formula; symmetry; case; method; remark; result; experiment
CaMnF₆; Fm3̄m; -; HSE06; -; "a-axis length 8.124 Å; density ρ 2.589 g/cm³; average nearest-neighbor distance 1.860 Å; minimum interatomic distance 1.803 Å"; CaMnF6 (LiSbF6 type, R-3): density = 3.07 g/cm³ (powder, X-ray density)
ordered InSe₀.₇₅S₀.₂₅; -; As on the Se site (AsSe) (site 3 of 3) in a sheet, 1 in 12; r2SCAN; -; "total spin moment m_s of the cell 1 μB; maximum site-projected spin moment 0.338 μB"; -
KNaAuAsO₄; I4̄; -; SevenNet-0 (machine-learned potential); -; highest Γ-point phonon frequency of the simulation cell 717.8 cm^-1; -
PtIn₅; I4/mcm; (1 1 0) surface plane, 3.5 Å film; vdW-DF-C09; doubtful: it includes the strain energy of another functional's geometry; E_surf 0.9 J m-2; -
MnWO₄; Cmcm; neutral W interstitial (Wᵢ), 36-atom cell; PBEsol; not the ground state; "total spin moment m_s of the cell 28 μB; maximum site-projected spin moment 4.106 μB"; -
Cs2GeI4; I4/mmm; (100) surface, 11.6 Å film; PBEsol; -; electron affinity χ 3.6 eV; -
Zn5S3Te2; R3m; P substituting for S (site 3 of 3), 1 in 12; PBEsol; doubtful: the moment doesn't fit the electron count, so bands are partly filled on this k-mesh; "total spin moment m_s of the cell 0.536 μB; maximum site-projected spin moment 0.048 μB"; -
Hf₂Ge; I4/mcm; Bi on the Ge site (BiGe), 1 in 8; r2SCAN; -; electronic DOS in a window of about ±0.4 eV centered on the Fermi energy 0.359 states/eV per atom; -
Sr₆RhPt; P3̄1c; neutral Pt interstitial (Ptᵢ), 32-atom cell, from the pure elements; r2SCAN+SOC; doubtful: it includes the strain energy of another functional's geometry; ΔE_f -1.3 eV; -
Sc2Pd3PtZn3; Cm; -; PBEsol; -; formation energy from the elements -0.8 eV/atom; -
SrAg₂Al₂; I4/mmm; -; PBEsol; -; formation energy from the elements -0.3 eV/atom; -
LaIrPtGa₂; Cmme; Au on the Pt site (AuPt), 1 in 6; MS-B86bl; doubtful: it includes the strain energy of another functional's geometry; ΔE_sub 0.7 eV; -
InGa₄As₄Sb; Cm; neutral In-on-As antisite (InAs) (site 2 of 4), 30-atom cell, from the pure elements; r2SCAN; -; ΔE_f 2.5 eV; -
IrPt₃Si₄; Pm; -; r2SCAN; -; electronic DOS in a window of about ±0.4 eV centered on the Fermi energy 0.213 states/eV per atom; -
NaLi3S4; C222; -; optB88-vdW; doubtful: the cell and its end members may not have kept one structure; enthalpy of mixing ΔH_mix from the I4/mmm end members LiS and NaS 13.00 meV atom⁻¹; -
CuAsSe; Pnma; (100) surface, 17.4 Å film; PBEsol; -; E_surf 0.4 J m-2; -
Nb3Mo13; Amm2; neutral C interstitial, 32-atom cell, Mo-rich; r2SCAN+SOC; doubtful: it includes the strain energy of another functional's geometry; ΔE_f 1.1 eV; -
TaNb₆Ru₇; C2/m; -; PBEsol; -; average volume per atom 16 Å³ per atom; -
Fe3Ir8; C2/m; (100) surface, 8.1 Å film; HSE06; -; computed electronic band gap 0.0 eV; -
delta-Pd₂Al₃; -; Zr on the Al site (ZrAl) (6-fold site), 3.7% Zr; HSE06; -; electronic DOS in a window of about ±0.4 eV centered on the Fermi energy 0.206 states/eV per atom; -
Sc₂S; P6₃mc; Cl on the S site (ClS), 1 in 8; HSE06; doubtful: the average over energy may be far from the value at the Fermi level itself, and can even change the other way; electronic DOS in a window of about ±0.4 eV centered on the Fermi energy 0.719 states/eV per atom; -
Pd₉GaSn₂; P4/mmm; Zn on the Pd site (ZnPd) (site 4 of 4), 11.1% Zn; HISS; -; electronic DOS in a window of about ±0.4 eV centered on the Fermi energy 0.213 states/eV per atom; -
AuIn₂; Fm3̄m; Be on the In site (BeIn), 1 in 16; MS0; doubtful; electronic DOS in a window of about ±0.4 eV centered on the Fermi energy 0.290 states/eV per atom; -
Mg₄RhCu; I422; -; PBEsol; -; formation energy from the elements -0.3 eV/atom; -